DFT results

At the DFT (PBEsol) level, W<sub>2</sub>Ru<sub>5</sub>Ir in Amm2 (remark: without LO-TO splitting) shows a highest Γ-point phonon frequency of 246 cm-1.

At the r2SCAN meta-GGA level, BaScAgSe<sub>3</sub> in Cmcm shows a ΔH<sub>f</sub> of -1.66 eV atom⁻¹.

At the DFT (PBEsol) level, NaLi2Se8S in Imm2 (remark: doubtful: the cell and its end members may not have kept one structure) shows a ΔH<sub>mix</sub> relative to NaLi<sub>2</sub>Se<sub>9</sub> (Imm2) and NaLi<sub>2</sub>S<sub>9</sub> (Imm2) of 16.25 meV per atom.

According to optB86b-vdW, InGaSSe in Cm has a calculated band gap of 0.43 eV.